First-principles data

Sr2RbO6I (#148); r²SCAN+D4; ε(0): 8.9